{"formula": "bilayer of a-ZrO₂ on top of a-Al₂O₃", "case": "interstitial H (charge +1; 1.6 Å into the amorphous Al2O3 from the interface; nearest its centre are H at 0.0 Å, O at 1.0 Å and O at 1.8 Å) in a stack", "xc": "PBEsol on HSE06 geometries", "remark": "atoms' shifts narrowly missed their lab check; one small model of the interface", "defect-induced initial-state O 1s core-level shift for one atom 1.0 Å from the defect center [eV]": 1.82, "defect-induced initial-state O 1s core-level shift for one atom 1.8 Å from the defect center [eV]": 0.37, "defect-induced ΔEB(Al 2p) (initial state, one atom 2.3 Å from the defect center, lower of 2 distinct values there) [eV]": 0.17, "defect-induced Al 2p BE shift without final-state effects (one atom 2.3 Å from the defect center, higher signed value of the 2 site types there) [eV]": 0.62, "defect-induced initial-state Al 2p core-level shift for one atom 2.5 Å from the defect center [eV]": 0.64, "change in O 1s binding energy on introducing the defect (initial-state model, 2-atom average at 2.5 Å from the defect centre) [eV]": 0.31}
{"formula": "monoclinic HfO2(010) between TiN(001) electrodes", "case": "O vacancy (2.0 Å into the monoclinic HfO2(010) from the electrode's outer plane; nearest its centre are Hf at 1.7 Å, Hf at 1.8 Å and O at 2.0 Å) in a stack", "xc": "PBEsol on r²SCAN geometries", "remark": "atoms' shifts narrowly missed their lab check; one small model of the interface; the stack has a lower, rebuilt form", "defect-induced initial-state O 1s core-level shift for one atom 3.0 Å from the defect center [eV]": 0.14, "defect-induced initial-state O 1s core-level shift for one atom 3.2 Å from the defect center [eV]": -0.06, "defect-induced initial-state O 1s core-level shift for one atom 3.3 Å from the defect center [eV]": -0.02, "defect-induced initial-state Ti 2p core-level shift for one atom 3.5 Å from the defect center [eV]": -0.06, "defect-induced initial-state Ti 2p core-level shift for one atom 3.6 Å from the defect center [eV]": -0.02}
{"formula": "monoclinic HfO2(001) on amorphous SiO2", "case": "O vacancy (charge +2; 0.5 Å into the monoclinic HfO2 from the interface; nearest its centre are O at 2.1 Å, Hf at 2.3 Å and Hf at 2.5 Å) in a stack", "xc": "PBEsol on HSE06 geometries", "remark": "atoms' shifts narrowly missed their lab check; one small model of the interface; atoms move off their sites", "defect-induced initial-state O 1s core-level shift for one atom 3.2 Å from the defect center [eV]": 1.02, "defect-induced initial-state Si 2p core-level shift for one atom 3.2 Å from the defect center [eV]": 1.06, "defect-induced initial-state O 1s core-level shift for one atom 3.5 Å from the defect center [eV]": 0.42, "defect-induced initial-state O 1s core-level shift for one atom 3.6 Å from the defect center [eV]": 0.73, "defect-induced initial-state Hf 4f core-level shift for one atom 3.7 Å from the defect center [eV]": 0.50}
{"formula": "bilayer of a-Al₂O₃ on top of a-InGaZnO₄", "case": "O vacancy with added N (charge -1; 2.5 Å into the amorphous InGaZnO4 from the interface; nearest its centre are N at 0.0 Å, Ga at 1.9 Å and Zn at 1.9 Å) in a stack", "xc": "PBEsol on HSE06 geometries", "remark": "atoms' shifts narrowly missed their lab check; one small model of the interface; includes a wider rearrangement of the stack", "defect-induced initial-state O 1s core-level shift for one atom 3.1 Å from the defect center [eV]": -0.30, "defect-induced initial-state O 1s core-level shift for one atom 3.2 Å from the defect center [eV]": -0.35, "defect-induced initial-state O 1s core-level shift for one atom 3.3 Å from the defect center [eV]": -0.02, "defect-induced ΔEB(O 1s) (initial state, one atom 3.4 Å from the defect center, 3rd highest of 3 distinct values there) [eV]": -0.95, "defect-induced O 1s XPS binding energy shift in the initial-state approximation for an atom located 3.4 Å from the center of the defect, ranked 2nd of the 3 types there in descending order of value [eV]": -0.24, "change in O 1s binding energy on introducing the defect (initial-state model, single-atom value, highest among 3 kinds of site 3.4 Å from the defect centre) [eV]": -0.17}
{"formula": "SiO₂ on a 4H-SiC(112̄0) substrate", "case": "Si dangling bond (backed by three C) with added F (charge +2; at the interface; nearest its centre are F at 0.8 Å, Si at 0.8 Å and C at 2.2 Å) in a stack", "xc": "PBEsol on HSE06 geometries", "remark": "atoms' shifts narrowly missed their lab check; one small model of the interface; includes a wider rearrangement of the stack", "defect-induced initial-state O 1s core-level shift for one atom 3.4 Å from the defect center [eV]": 1.07, "defect-induced initial-state C 1s core-level shift for one atom 3.4 Å from the defect center [eV]": 0.68, "defect-induced initial-state Si 2p core-level shift for one atom 3.7 Å from the defect center [eV]": 0.98, "defect-induced initial-state C 1s core-level shift for one atom 3.8 Å from the defect center [eV]": 0.75, "defect-induced initial-state Si 2p core-level shift for one atom 3.8 Å from the defect center [eV]": 0.98, "defect-induced initial-state Si 2p core-level shift for one atom 3.9 Å from the defect center [eV]": 0.76}
{"formula": "SiO₂-covered Si(001) (model #3)", "case": "regular Si-Si bond with added H (charge -1; 0.5 Å into the Si from the interface; nearest its centre are Si at 0.7 Å, O at 1.2 Å and O at 1.9 Å) in a stack", "xc": "PBEsol on HSE06 geometries", "remark": "atoms' shifts narrowly missed their lab check; one small model of the interface; the passivant doesn't stay bonded at the defect; the named bond stays whole, and another breaks", "defect-induced initial-state O 1s core-level shift for one atom 3.4 Å from the defect center [eV]": -0.48, "defect-induced initial-state O 1s core-level shift for one atom 3.6 Å from the defect center [eV]": -0.41, "defect-induced initial-state Si 2p core-level shift for one atom 3.8 Å from the defect center [eV]": -0.44, "defect-induced initial-state O 1s core-level shift for one atom 4.0 Å from the defect center [eV]": -0.24, "defect-induced initial-state Si 2p core-level shift for one atom 4.1 Å from the defect center [eV]": -0.86, "mean initial-state Si 2p core-level shift (CLS) in binding energy due to the defect for 2 atoms at 4.5 Å from its centre (lower in value of 2 inequivalent sets there) [eV]": -0.25}
{"formula": "model 2 of an amorphous SiO₂ film on amorphous InGaZnO₄", "case": "O vacancy with added NH (charge 0; 6.3 Å into the amorphous SiO2 from the interface; nearest its centre are H at 0.5 Å, N at 0.5 Å and Si at 1.9 Å) in a stack", "xc": "PBEsol on HSE06 geometries", "remark": "atoms' shifts narrowly missed their lab check; one small model of the interface", "defect-induced initial-state O 1s core-level shift for one atom 3.5 Å from the defect center [eV]": 0.03, "defect-induced initial-state Si 2p core-level shift for one atom 3.7 Å from the defect center [eV]": -0.05, "defect-induced initial-state O 1s core-level shift for one atom 3.8 Å from the defect center [eV]": 0.02}
{"formula": "amorphous HfO2 on amorphous Al2O3", "case": "O vacancy (charge +2; 1.9 Å into the amorphous Al2O3 from the interface; nearest its centre are O at 1.8 Å, Al at 2.0 Å and O at 2.0 Å) in a stack", "xc": "PBEsol on HSE06 geometries", "remark": "atoms' shifts narrowly missed their lab check; one small model of the interface; includes a wider rearrangement of the stack", "defect-induced initial-state O 1s core-level shift for one atom 1.8 Å from the defect center [eV]": 1.13, "change in Al 2p binding energy on introducing the defect (initial-state model, 2-atom average at 2.0 Å from the defect centre) [eV]": 0.32, "defect-induced initial-state O 1s core-level shift for one atom 2.0 Å from the defect center [eV]": 0.44, "defect-induced initial-state O 1s core-level shift for one atom 2.1 Å from the defect center [eV]": 0.32, "defect-induced initial-state Al 2p core-level shift for one atom 2.2 Å from the defect center [eV]": 0.24, "defect-induced initial-state O 1s core-level shift for one atom 2.3 Å from the defect center [eV]": 0.88}
{"formula": "HfSiO4 on Si(001)", "case": "Si dangling bond (backed by three Si) (charge +1; 1.0 Å into the Si from the interface; nearest its centre are Si at 0.0 Å, Si at 2.3 Å and Si at 2.3 Å) in a stack", "xc": "PBEsol on HSE06 geometries", "remark": "atoms' shifts narrowly missed their lab check; one small model of the interface", "change in O 1s binding energy on introducing the defect (initial-state model, 2-atom average at 4.3 Å from the defect centre) [eV]": 0.12}
{"formula": "amorphous HfO2 on monolayer MoS2", "case": "O vacancy (charge +2; 2.1 Å into the amorphous HfO2 from the interface; nearest its centre are O at 1.7 Å, Hf at 2.3 Å and O at 2.3 Å) in a stack", "xc": "PBEsol on HSE06+D3(BJ) geometries", "remark": "atoms' shifts narrowly missed their lab check; one small model of the interface", "defect-induced initial-state O 1s core-level shift for one atom 2.8 Å from the defect center [eV]": 0.17, "mean initial-state O 1s core-level shift (CLS) in binding energy due to the defect for 2 atoms at 3.0 Å from its centre (lower in value of 2 inequivalent sets there) [eV]": 0.43, "defect-induced O 1s BE shift without final-state effects (one atom 3.0 Å from the defect center, higher signed value of the 2 site types there) [eV]": 0.59, "defect-induced initial-state O 1s core-level shift for one atom 3.4 Å from the defect center [eV]": 0.27, "defect-induced initial-state Hf 4f core-level shift for one atom 3.7 Å from the defect center [eV]": 0.51, "defect-induced initial-state S 2p core-level shift for one atom 3.7 Å from the defect center [eV]": 0.17}
{"formula": "bilayer of a-Al₂O₃ on top of a-SiO₂", "case": "O vacancy (charge +2; 0.6 Å into the amorphous Al2O3 from the interface; nearest its centre are O at 2.5 Å, Al at 2.6 Å and O at 2.7 Å) in a stack", "xc": "PBEsol on HSE06 geometries", "remark": "atoms' shifts narrowly missed their lab check; one small model of the interface", "defect-induced initial-state O 1s core-level shift for one atom 3.6 Å from the defect center [eV]": 0.87, "mean initial-state Al 2p core-level shift (CLS) in binding energy due to the defect for 2 atoms at 3.7 Å from its centre (lower in value of 2 inequivalent sets there) [eV]": 0.94, "defect-induced Al 2p BE shift without final-state effects (one atom 3.7 Å from the defect center, higher signed value of the 2 site types there) [eV]": 1.05, "defect-induced initial-state O 1s core-level shift for one atom 3.8 Å from the defect center [eV]": 0.71}
{"formula": "amorphous Al2O3 on amorphous InGaZn4O7", "case": "O vacancy with added 2 H (charge +4; 0.1 Å into the amorphous InGaZn4O7 from the interface; nearest its centre are O at 1.6 Å, Zn at 1.8 Å and O at 2.0 Å) in a stack", "xc": "PBEsol on HSE06 geometries", "remark": "atoms' shifts narrowly missed their lab check; one small model of the interface; includes a wider rearrangement of the stack; the passivant doesn't stay bonded at the defect", "defect-induced initial-state O 1s core-level shift for one atom 5.0 Å from the defect center [eV]": 0.65}